Task: estimate the DFT (r2SCAN) result for AgHoSn (P6_3mc, #186).
Answer: single-crystal elastic constant C11 149 GPa, single-crystal elastic constant C12 72.9 GPa, single-crystal elastic constant C13 41.0 GPa, single-crystal elastic constant C33 123 GPa and single-crystal elastic constant C44 53.5 GPa

Task: estimate the hybrid DFT (HSE06) result for AgCaO9P3 (P-1, #2).
Answer: theoretical smallest direct gap 5.21 eV and theoretical E_gap with SO coupling 5.00 eV

Task: estimate the DFT (r2SCAN) result for Ru3Ta4W (I4/mmm, #139).
Answer: interband ε2 at 3 eV 29 and interband ε2 at 5 eV 14

Task: estimate the r2SCAN+rVV10 result for C12H12Cl2N2O4S (P-1).
Answer: CBM effective mass 8.60 m_e

Task: estimate the r2SCAN+U result for CuFeLa2O6 (P2_1/c, #14).
Answer: bulk/shear modulus ratio 2.09, vl 6.26 km/s, shear-wave speed cs 3.38 km/s, average acoustic velocity 3.77 km/s, θ_Debye 493 K and minimum lattice thermal conductivity 1.4 W/m·K

Task: estimate the DFT (r2SCAN) result for Pd2Pt7Sr3 (R-3m, #166).
Answer: bare conduction-electron plasma energy Ep 3.40 eV, smallest principal Drude plasma energy ħω_p 1.71 eV, plasmonic quality factor −ε1/ε2 at 633 nm 0.40, total solar absorptance of an opaque surface 37 %, light transmittance τv of a 10 nm layer 22 % and bandwidth of hyperbolic dispersion 0.00 eV

Task: estimate the DFT (r2SCAN) result for Hf2MgRh4Zn (R-3m, #166).
Answer: density of states at the Fermi level 0.17 per eV per atom

Task: estimate the DFT (r2SCAN) result for Ag5Al2 (C2/c, #15).
Answer: electric field gradient Vzz at Al -0.36 ×10²¹ V/m², (Vxx − Vyy)/Vzz at the Al site 0.37, magnitude of CQ(Al) 1.29 MHz and frequency of the uppermost Al NQR line 0.378 MHz

Task: estimate the DFT (r2SCAN) result for Nb2Pd (Fmmm, #69).
Answer: single-crystal elastic constant C44 64.7 GPa, single-crystal elastic constant C55 89.7 GPa and single-crystal elastic constant C66 95.8 GPa

Task: estimate the r2SCAN+U result for TlRa2Cu2CmO7 (Pmm2, #25).
Answer: mean Bader basin volume V_Bader of Tl 19.8 Å^3, mean Bader basin volume V_Bader of Ra 25.3 Å^3, mean Bader basin volume V_Bader of Cu 10.6 Å^3, mean Bader volume per curium atom 15.9 Å^3 and mean Bader basin volume V_Bader of O 13.3 Å^3

Q: What does DFT (r2SCAN) give for Fe2Mg3Y2 (Cmmm, #65)?
A: The minimum Fe–Fe interatomic distance is 2.40 Å, the Y–Fe nearest-neighbor distance is 2.90 Å, the Mg–Fe nearest-neighbor distance is 3.01 Å and the minimum Mg–Mg interatomic distance is 3.20 Å.

Q: What does DFT (r2SCAN) give for AuRu4Zr5 (P4/mmm, #123)?
A: The interband ε2 at 3 eV is 17 and the interband ε2 at 5 eV is 13.

Q: What does hybrid DFT (HSE06) give for F8GdNaPd2 (I422, #97)?
A: The theoretical Eg is 3.35 eV.

Q: What does DFT (r2SCAN) give for BEuO4Sr (Pnma, #62)?
A: The E_f is -3.09 eV per atom.

Q: What does r2SCAN+rVV10 give for CoH4C6O3 (P-1, #2)?
A: The O 2p orbital occupancy per atom is 4.4 and the centroid of the occupied O 2p PDOS (E_VBM = 0) is -6.69 eV.

Task: estimate the DFT (r2SCAN) result for LiScW2O8 (C2/c).
Answer: effective mass of electrons at an angle of 16° to the normal of the ab plane 2.1 m_e, conduction-band effective mass along b 3.4 m_e and effective mass of electrons at an angle of 16° to the crystallographic a axis 6.0 m_e

Task: estimate the DFT (r2SCAN) result for Mo2Pd3Pt4 (C2/m, #12).
Answer: absorption cross section per unit volume of a small sphere in water from 400 to 700 nm 6.2 μm²/μm³ and absorption cross section per unit volume of a small sphere in water from 700 to 1350 nm 2.5 μm²/μm³

Q: What does r2SCAN+rVV10 give for GaLa3O (C2/m, #12)?
A: The La–O nearest-neighbor distance is 2.37 Å, the minimum Ga–Ga interatomic distance is 2.71 Å and the La–Ga nearest-neighbor distance is 3.08 Å.

Q: What does DFT (r2SCAN) give for Ba5In4Mg4 (I4/m, #87)?
A: The E_f is -0.37 eV per atom.

Task: estimate the DFT (r2SCAN) result for Sc8P3Se4S (R-3m).
Answer: electric field gradient Vzz at P -0.14 ×10²¹ V/m², (Vxx − Vyy)/Vzz at the P site 0.01 and electric field gradient Vzz at S 0.00 ×10²¹ V/m²

Task: estimate the DFT (r2SCAN) result for O10PaTa3 (Fddd, #70).
Answer: Pa 6d orbital occupancy per atom 1.5, centroid of the occupied Pa 6d PDOS (E_VBM = 0) -2.90 eV, Pa 5f orbital occupancy per atom 1.6, centroid of the occupied Pa 5f PDOS (E_VBM = 0) -1.48 eV, Ta 5d orbital occupancy per atom 2.2 and centroid of the occupied Ta 5d PDOS (E_VBM = 0) -3.84 eV

Q: What does DFT (r2SCAN) give for FeV3 (P4/mmm, #123)?
A: The bare conduction-electron plasma energy Ep is 5.52 eV, the smallest principal Drude plasma energy ħω_p is 5.01 eV, the lowest plasmon energy ħω_pl is 10.99 eV, the plasmonic quality factor −ε1/ε2 at 633 nm is 0.05, the total solar absorptance of an opaque surface is 38 % and the light transmittance τv of a 10 nm layer is 19 %.

Q: What does r2SCAN+rVV10 give for C8H7KO2S (P21/c)?
A: The single-crystal elastic constant C11 is 39.0 GPa, the single-crystal elastic constant C12 is 7.8 GPa, the single-crystal elastic constant C13 is 7.5 GPa, the single-crystal elastic constant C22 is 22.1 GPa, the single-crystal elastic constant C23 is 10.6 GPa and the single-crystal elastic constant C33 is 24.0 GPa.

Q: What does hybrid DFT (HSE06) give for CeNp3O8 (Cmmm, #65)?
A: The theoretical Eg is 2.00 eV.